First-principles data

With PBEsol ΔSCF on r2SCAN+rVV10 geometries, we obtain for a surface Mo atom (bonded to H, O and 10 Mo; 1.1 Å below the adsorbate-free surface's top heavy atom; one of 2 alike) beside intact adsorbed trisilylamine on Mo(110) with one threefold-site O atom per two top-layer Mo atoms (2×1 periodicity) (adsorbed at a surface density of 0.89 × 10¹⁴ per cm²) (remark: its lab check passed, but had no case like this; at best metastable, as a reacted form is lower) a core-level Mo 3d5/2 binding energy (from the Fermi level, calibrated to one measured line) of 227.99 eV and a core-level Mo 3d5/2 binding-energy shift (relative to the substrate's own line) of 0.09 eV.